Calculated properties

Formula, System, Functional, Remark, Result
a-In-Zn-O (cation ratio In:Zn = 1:3), "Zn atom (bonded to 4 O; 2.38 Å from the defect) at interstitial H (charge +1; as a hydroxyl; nearest metals Zn at 2.4 Å, Zn at 2.5 Å, Zn at 2.6 Å, In at 2.7 Å and Zn at 2.8 Å)", HSE06 on r2SCAN geometries, such values missed their lab check; a learned potential made the glass; includes a lasting rearrangement of the glass, QCC C_Q for Zn-67 16.9 MHz
clean W(110) surface, "reaction HfCp(NMe2)3 → Hf(C5H5)(NMe2)2* + NMe2* (HfCp(NMe2)3 = (cyclopentadienyl)tris(dimethylamido)hafnium) at a full inhibitor layer of isopropanol (bound by iPrOH → C3H7O* + ½ H2; 4.0 per nm²), slab cell with a surface area of 1.48 nm²", rev-vdW-DF2//r2SCAN+rVV10, "not checked against measurements; a product has no bond to the surface, and might desorb", "ΔE, separated reactants → adsorbed products 1.29 eV"
clean Ru(0001) surface, "reaction Hf(NMe2)4 → C8H23HfN4* + H* (by C-H scission; Hf(NMe2)4 = tetrakis(dimethylamido)hafnium) at a full inhibitor layer of 1,3-dimethylimidazol-2-ylidene (bound by IMe → C5H7N2* + ½ H2; 3.8 per nm²), less one molecule per cell,, 10 Pa gas pressure, 1.57 nm² cell", transition-state theory on r2SCAN+rVV10, not checked against measurements; assumes that the H is carried off; with estimated vibrations, "log₁₀ of the net reaction rate per surface site (s⁻¹) at 150 °C, side reactions ignored -7.8; log₁₀ of the net reaction rate per surface site (s⁻¹) at 250 °C, side reactions ignored -7.6; log₁₀ of the net reaction rate per surface site (s⁻¹) at 350 °C, side reactions ignored -7.4"
free-standing (001) slab of tetragonal (P42/nmc) Hf0.5Zr0.5O2 with 6 cation layers, "indexed with a = 3.6 Å, b = 3.6 Å, c = 5.2 Å, alternating Hf/Zr layers, coverage of 2 H2O per 26 Å² surface cell on each side", r2SCAN+rVV10, not checked against measurements; it may have no barrier to the lower form; only metastable, "modulus of the in-plane polar displacement uIP (cations relative to anions, slab centre) 0.137 Å; magnitude of the out-of-plane cation–anion polar displacement at the film center 0.000 Å"
anatase TiO2 with 1 Zr for Ti in 8 formula units, "(101) film at +2% biaxial strain, space group P1, the ideal anatase cell's axes", DFT (PBEsol), not checked against measurements, a 3.747 Å; cell length b 3.872 Å; lattice constant c 9.862 Å; cell volume divided by the number of formula units 35.76 Å^3; max. cell-angle deviation from 90° 1.6 deg
a-Si3N4 surface bearing 4.3 NH2 groups and 4.3 NH groups per nm², "reaction [CH3O3S]* + MoCl5 → Cl* + [CH3O3S]MoCl4 at a full inhibitor layer of methanesulfonic acid (bound by MeSO3H + NH2* → CH3SO3* + NH3; 3.4 per nm²), less one molecule per cell,, slab cell with a surface area of 1.16 nm²", rev-vdW-DF2//r2SCAN+rVV10, not checked against measurements; its edge-sharing tetrahedra may be unusually reactive; one patch of a glass that a learned potential made; the slab has a lower form, "ΔE, separated reactants → adsorbed products -0.07 eV; reaction energy including product desorption, relative to the separated reactants 0.42 eV"
amorphous In-Ga-Zn-O (In:Ga:Zn = 1:3:6), "O atom (bonded to 1 In, 1 Ga and 1 Zn; 3.93 Å from the defect) at an O vacancy holding one H (charge +1; as H on metal; the missing O was bonded to 1 Ga and 2 Zn; nearest metals Ga at 1.8 Å, Zn at 1.9 Å, Zn at 2.3 Å, Zn at 2.6 Å and Ga at 3.3 Å)", HSE06 on r2SCAN geometries, such values missed their lab check; a learned potential made the glass, C_Q(¹⁷O) 5.52 MHz
amorphous Al2O3 with 7.2 OH per nm², "surface O atom (bonded to H and 2 Al; donating an H bond to Cl; 2.5 Å below the adsorbate-free surface's top heavy atom) beside intact adsorbed HfCl4, coverage 0.90 per nm²", HSE06 ΔSCF on r2SCAN+rVV10 geometries, "its lab check passed, but had no case like this; one small patch, and a learned potential made the glass; the surface is metastable, as it has a lower form; a bond of the surface opens", O 1s core-electron binding energy (CEBE) from the adsorbate-free substrate's vacuum level on a scale anchored to one measured line 538.22 eV; O 1s chemical shift referenced to the substrate's own O 1s line 2.23 eV